Computed values

- In$_{2}$GaP$_{3}$ [P3m1]: PET-MAD-S 1.6 (machine-learned potential) atomic volume 23.9 Å3/atom